Calculations on gaseous NbCl5(AsH3) (name: (arsine)pentachloroniobium) with ωB97M-V//ωB97X-D3(BJ) (remark: not checked against measurements; DFT may falsely share the charge between the ion's pieces) yield an adiabatic ionization energy (AIE) with the cation as a loose complex of fragments of 9.17 eV. Calculations on gaseous Ni(CO)3 (name: tricarbonylnickel) with r2SCAN-D4//ωB97X-D3(BJ) (remark: the double hybrid and the other functionals disagree) yield an adiabatic IE of 8.65 eV. With ωB97M-V//ωB97X-D3(BJ), we obtain for gaseous Co(CO)2(PH3) (name: dicarbonyl(phosphine)cobalt) (remark: not checked against measurements) an adiabatic IE of 6.16 eV. With ωB97M-V//ωB97X-D3(BJ), we obtain for gaseous Se(tBu) (name: (tert-butyl)selenium) (remark: not checked against measurements) an adiabatic IE of 8.40 eV. With ωB97M-V//ωB97X-D3(BJ), we obtain for gaseous PCl(SMe) (name: chloro(methanethiolato)phosphorus) (remark: not checked against measurements) an adiabatic IE of 7.42 eV. With r2SCAN-D4//ωB97X-D3(BJ), we obtain for gaseous Ga(CH2SiMe3)Cl2 (name: dichloro(trimethylsilylmethyl)gallium) (remark: not checked against measurements) an adiabatic IE of 9.11 eV, an adiabatic electron affinity (EA_a) of 1.33 eV and a vertical detachment energy of the anion of 2.42 eV. With r2SCAN-D4//ωB97X-D3(BJ), we obtain for gaseous RhS2 (name: rhodium disulfide) (remark: not checked against measurements; a ground state's spin is unsure; a species has a lower, rearranged form) an adiabatic ionisation potential (AIP) for forming the rearranged cation of 7.63 eV and an EA_vert of 2.56 eV. With CCSD(T)//ωB97X-D3(BJ), we obtain for gaseous c-C4H2F4 (name: 3,3,4,4-tetrafluorocyclobutene) (remark: not checked against measurements) an adiabatic ionisation potential (AIP) for forming the rearranged cation of 10.64 eV and a vertical detachment energy of the anion of 0.70 eV. Calculations on gaseous ZrFCl3 (name: trichlorofluorozirconium) with ωB97M-V//ωB97X-D3(BJ) (remark: not checked against measurements) yield an adiabatic IE of 11.35 eV, an EA_vert of 0.75 eV, an adiabatic electron affinity (EA_a) of 1.45 eV and a vertical detachment energy of the anion of 2.25 eV. With CCSD(T)//ωB97X-D3(BJ), we obtain for gaseous TiOI (name: iodooxotitanium) (remark: not checked against measurements) an adiabatic IE of 7.73 eV and an adiabatic electron affinity (EA_a) of 1.63 eV. With ωB97M-V//ωB97X-D3(BJ), we obtain for gaseous InBr2(C2H4) (name: dibromo(ethylene)indium) (remark: not checked against measurements) an adiabatic IE of 7.03 eV. With B2GP-PLYP-D3(BJ)//ωB97X-D3(BJ), we obtain for gaseous NBr (name: nitrogen monobromide) (remark: not checked against measurements; spin-contaminated) an adiabatic IE of 10.61 eV. Calculations on gaseous GaCl2(NEtMe) (name: dichloro(ethylmethylamido)gallium) with ωB97M-V//ωB97X-D3(BJ) (remark: not checked against measurements) yield an adiabatic IE of 8.25 eV, an adiabatic electron affinity (EA_a) of 1.19 eV and a vertical detachment energy of the anion of 2.37 eV. Calculations on gaseous CuO (name: copper monoxide) with PBE0-D3(BJ)//ωB97X-D3(BJ) yield an adiabatic IE of 9.27 eV. With PBE0-D3(BJ)//ωB97X-D3(BJ), we obtain for gaseous BMe(NMe2)2 (name: bis(dimethylamino)(methyl)borane) (remark: not checked against measurements) an adiabatic IE of 7.36 eV. With B2GP-PLYP-D3(BJ)//ωB97X-D3(BJ), we obtain for gaseous SiHClI (name: chloroiodosilyl radical) an adiabatic IE of 7.52 eV. Calculations on gaseous FeI2 (name: iron diiodide) with r2SCAN-D4//ωB97X-D3(BJ) (remark: not checked against measurements; a ground state's spin is unsure) yield an adiabatic IE of 8.63 eV. With B2GP-PLYP-D3(BJ)//ωB97X-D3(BJ), we obtain for gaseous CH2Br (name: bromomethyl radical) an adiabatic IE of 8.57 eV. Calculations on gaseous Al(NH2) (name: amidoaluminium) with B2GP-PLYP-D3(BJ)//ωB97X-D3(BJ) (remark: not checked against measurements) yield an adiabatic IE of 8.34 eV. Calculations on gaseous SCl2 (name: sulfur dichloride) with PBE0-D3(BJ)//ωB97X-D3(BJ) yield an adiabatic IE of 9.30 eV. With ωB97M-V//ωB97X-D3(BJ), we obtain for gaseous Ti(tBu)Cl2 (name: (tert-butyl)dichlorotitanium) (remark: not checked against measurements) an adiabatic IE of 7.21 eV. Calculations on gaseous Mo(C2H4)(CO)5 (name: pentacarbonyl(ethylene)molybdenum) with ωB97M-V//ωB97X-D3(BJ) (remark: not checked against measurements; far from the other functionals) yield an adiabatic IE of 7.45 eV. Calculations on gaseous ZnBrI (name: bromoiodozinc) with B2GP-PLYP-D3(BJ)//ωB97X-D3(BJ) (remark: not checked against measurements) yield an adiabatic IE of 9.81 eV and an adiabatic electron affinity (EA_a) of 1.24 eV. Calculations on gaseous CrO2(NH2) (name: amidodioxochromium) with ωB97M-V//ωB97X-D3(BJ) (remark: not checked against measurements) yield an adiabatic IE of 9.76 eV. With ωB97M-V//ωB97X-D3(BJ), we obtain for gaseous GeF2 (name: difluorogermylene) (remark: not checked against measurements) an adiabatic IE of 11.54 eV, an EA_vert of 0.52 eV, an adiabatic electron affinity (EA_a) of 0.71 eV and a vertical detachment energy of the anion of 0.86 eV. With CCSD(T)//ωB97X-D3(BJ), we obtain for gaseous GaFI2 (name: fluorodiiodogallium) (remark: not checked against measurements) an adiabatic IE of 9.91 eV and an adiabatic electron affinity (EA_a) of 1.98 eV. Calculations on gaseous SF3Br (name: bromotrifluorosulfur) with PBE0-D3(BJ)//ωB97X-D3(BJ) yield an adiabatic IE of 9.77 eV. Calculations on gaseous Rh(C2H4)(CO) (name: carbonyl(ethylene)rhodium) with B2GP-PLYP-D3(BJ)//ωB97X-D3(BJ) (remark: not checked against measurements; a ground state's spin is unsure) yield an adiabatic IE of 7.31 eV. With r2SCAN-D4//ωB97X-D3(BJ), we obtain for gaseous Fe(CO)3(NCMe) (name: (acetonitrile)tricarbonyliron) (remark: not checked against measurements; a ground state's spin is unsure) an adiabatic IE of 7.00 eV. Calculations on gaseous SnCl2(OCH2CF3) (name: dichloro(2,2,2-trifluoroethoxo)tin) with ωB97M-V//ωB97X-D3(BJ) (remark: not checked against measurements) yield an adiabatic ionisation potential (AIP) for forming the rearranged cation of 8.17 eV. With B2GP-PLYP-D3(BJ)//ωB97X-D3(BJ), we obtain for gaseous PH2(iPr) (name: isopropylphosphine) (remark: not checked against measurements) an adiabatic IE of 8.56 eV. Calculations on gaseous SiFClI (name: chlorofluoroiodosilyl radical) with r2SCAN-D4//ωB97X-D3(BJ) yield an adiabatic IE of 7.94 eV.